Computed values

Task: estimate the PBEsol result for perovskite LaAlO3 ((111) film at +2% biaxial strain, space group R-3c, pseudocubic axes a ≤ b ≤ c, single domain at 0 K and fixed strain) (remark: not checked against measurements).
Answer: ⟨ε_s⟩ 28.6, static ε_r perpendicular to the film surface 30.3, zero-frequency relative permittivity along a 28.6, static dielectric tensor component ε_bb 28.6 and static dielectric constant along c 28.6

Q: What does r2SCAN ΔSCF give for a Ga atom (with a share of the trapped electrons; neighbours O at 1.90, 1.93, 2.08 and 2.19 Å; nearest metal Ga at 2.42 Å; 1.79 Å from the defect) at an O vacancy (charge 0; the missing O was bonded to 3 Ga; nearest metals Ga at 1.3 Å, Ga at 1.8 Å, Ga at 1.9 Å, Ga at 3.2 Å and Ga at 3.4 Å) in a-Ga2O3 (remark: not checked against measurements; a learned potential made the glass; includes a lasting rearrangement of the glass)?
A: The Ga 2p chemical shift in binding energy, referenced to the average of all Ga sites in the defect-free film is -0.17 eV.

Q: What does RPBE//rev-vdW-DF2 give for CH3N(CH3)CH2C(CH3)O on Ni-terminated δ-Ni2Si(100), axes b < a < c (remark: the same calculation in rev-vdW-DF2 missed its lab check)?
A: The energy of adsorption (negative = exothermic) is -0.53 eV and the formation energy relative to CH4(g), H2O(g), NH3(g) and H2(g) is 5.84 eV.

Task: estimate the RPBE result for a N(Si) center in Ti5Si3 (P63/mcm) (remark: not checked against measurements).
Answer: relative formation energy of N (most stable site = 0) under extreme Ti-rich conditions, at which a native defect forms at no energy cost 1.99 eV, relative formation energy of N (most stable site = 0) under extreme Si-rich conditions, at which a native defect forms at no energy cost 4.37 eV and formation energy above that of the most favorable N site, for chemical potentials at the middle of their allowed range 3.18 eV

Q: What does LAK on r2SCAN geometries give for 3C-SiC (F-43m) with Ge on 6.25% of the C sites (3.0×10²¹ cm⁻³) (periodic array of neutral dopants, at the undoped r2SCAN lattice, no spin-orbit coupling) (remark: not checked against measurements)?
A: The shift caused by doping in the lowest of the levels split from the top of the valence band is -0.674 eV, the spectral weight (SW) of the lowest of the levels split from the top of the valence band is 41 %, the E_v(doped) − E_v(undoped) for the second-lowest sublevel of the split edge is 0.702 eV and the spectral weight of the second-lowest VBM-derived level is 55 %.

Q: What does PBE0-D3(BJ)//ωB97X-D3(BJ) give for the gas-phase dissociative ionization e⁻ + GeF4(NHMe2) → GeF3(NHMe2) + F⁺ + 2 e⁻ (remark: not checked against measurements)?
A: The E_th (thermochemical, 0 K) is 22.54 eV.

Q: What does LAK on r2SCAN geometries give for a Ga atom (with a share of the trapped electrons; neighbours O at 1.88, 1.90 and 2.03 Å; nearest metal Zn at 2.47 Å; 1.57 Å from the defect) at an O vacancy holding one H (charge -1; as H on metal; the missing O was bonded to 1 Ga and 3 Zn; nearest metals Ga at 1.6 Å, Zn at 1.6 Å, Ga at 2.0 Å, Ga at 3.2 Å and Ga at 3.3 Å) in amorphous phase of In-Ga-Zn-O with 1:3:2 cation stoichiometry (remark: such values missed their lab check; a learned potential made the glass; it may ionize in a larger cell; metals trap two of the electrons, and in HSE06 such forms are almost never as stable as charge +1; the sign means little, as η is near 1)?
A: The NQCC C_Q for Ga-71 is -23.1 MHz and the quadrupolar asymmetry parameter η_Q is 0.86.

Task: estimate the r2SCAN ΔSCF on r2SCAN+rVV10 geometries result for a C atom (in C12H34HfN4; bonded to 2 H, N and C; one of 4 alike) of reacted Hf(NEtMe)4 (turned into C12H34HfN4 (with H2 from the slab, on O)) on OH-terminated α-cristobalite SiO2(101) bearing 4.9 single Si–OH groups per square nanometer (coverage 0.61 per nm²) (remark: not checked against measurements; other products may be lower).
Answer: shift in C 1s core binding energy relative to carbon attached to 2 H, N and another C in Hf(NMeEt)4 gas 1.05 eV, initial-state part of the C 1s shift (relative to C bonded to 2 H, N and C in gaseous Hf(NEtMe)4) 1.55 eV and final-state (screening) part of the C 1s shift (relative to C bonded to 2 H, N and C in gaseous Hf(NEtMe)4) -0.50 eV

Task: estimate the LAK result for CrB-type HfAl (Cmcm) (remark: not checked against measurements).
Answer: product of bulk resistivity and electron mean free path for current along a, with constant mean free path 7.08 ×10⁻¹⁶ Ω m², (ρ₀λ)_b, constant mean free path 21.1 ×10⁻¹⁶ Ω m², ρλ along the c axis at constant λ 19.6 ×10⁻¹⁶ Ω m² and (ρ₀λ)_avg, average over transport directions, constant mean free path 12.5 ×10⁻¹⁶ Ω m²

Task: estimate the r2SCAN result for Na migration by the vacancy mechanism in TaSi2 (P6222) (on Si's site, paired with a vacancy of Si).
Answer: QTAIM (Bader) net atomic charge of Na at the saddle point 0.71 e, local magnetic moment on Na in the transition state 0.0 μB, transition-state relaxation volume 8.7 Å³, d_min(Na-Si) at the TS 2.60 angstrom and d_min(Na-Ta) at the TS 2.68 angstrom

Task: estimate the r2SCAN result for a Rh(Ge) center in alpha-Ge (at the measured lattice, charge +1, atom: Ge with 1 Rh at 2.37 Å and 3 Ge at 2.48 Å, 2.4 Å from the defect).
Answer: ground-state Bader charge of Ge 0.14 e and defect-induced change in the Bader charge on germanium 0.14 e

Q: What does vdW-DF2 give for F2 adsorbed on TiN(111), with a full layer of O in the places of the next N, and H on one O in three (coverage 1.08 per nm², reacted: split into 2 × F (on Ti), 1 F-F bond opened) (remark: not checked against measurements; an idealized termination)?
A: The ΔE_ads, reactive, from the gas phase (exothermic < 0) is -8.53 eV.

Task: estimate the r2SCAN+rVV10 result for P21/c monoclinic ZrO2 with 6.25% Al and 6.25% Ga cation-site substitution and 3.12% compensating O-site vacancies (stress-free, one quasi-random Zr28Al2Ga2O62 cell) (remark: not checked against measurements).
Answer: ⟨ε_∞⟩ 4.69

Task: estimate the harmonic transition-state theory on RPBE//rev-vdW-DF2 result for Mo(NH2)(HI)I* → Mo(NH2)I* + HI* on the Mo/N-terminated β-Mo2N(001) surface.
Answer: log10 of the forward rate constant in s⁻¹ at 200 °C 8.6, log10 of the forward rate constant in s⁻¹ at 300 °C 9.4 and log10 of the forward rate constant in s⁻¹ at 400 °C 9.9

Task: estimate the HSE06 result for a vacancy of O next to interstitial H in HfSiO4 (I41/amd) (charge -2, spin 1/2, about C1 symmetry, nucleus: Si with 4 O at 1.58 to 1.64 Å, 3.23 Å from the atom with the most spin).
Answer: Voronoi atomic spin population ρ 0.005 electrons, s-orbital spin population in the atom's PAW sphere 0.001 electrons, p contribution to the site's PAW-sphere spin magnetisation 0.002 electrons and atomic d spin population ρ_d (PAW sphere) 0.001 electrons

Q: What does r2SCAN-D4//ωB97X-D3(BJ) give for Cl-atom loss on electron ionization of gaseous ZrCl3(O2CH) (products: ZrCl2(O2CH)⁺ + Cl + 2 e⁻) (remark: not checked against measurements)?
A: The E_th (thermochemical, 0 K) is 11.76 eV.